At the GGA-PBEsol level, NbTa2TiO8 (P-1) (remark: doubtful: the cell and its end members may not have kept one structure) shows a formation energy referenced to the C2/m phases of NbTi3O8 and NbTa3O8 of -14.40 meV atom⁻¹.